DFT results

## orthorhombic TaWS4 (space group Pmmn, No. 59), two-dimensional crystal, 1 layer
rVV10 results
density of states within about 0.2 eV of the Fermi level: 0.430 states/eV per atom

## cubic ZnCuAl4O8 (space group F-43m, No. 216)
r²SCAN+D3(BJ) results
net magnetic moment: 0.07 μB per atom